Simulation summary

* ordered Sn$_{0.5}$Ge$_{0.5}$ [No. 166]: GGA-PBE average volume per atom 29.9 Å^3/atom
* ZrGe$_{3}$O$_{8}$ [No. 21], +1% equibiaxial strain in (001): rigid-ion Morse (force field) average volume per atom 11.4 Å^3/atom
* AgSn$_{2}$ [No. 225]: GGA-PBE average volume per atom 26.2 Å^3/atom
* Ru$_{2}$Cu$_{3}$Al$_{5}$ [No. 123]: GGA-PBE average volume per atom 13.5 Å^3/atom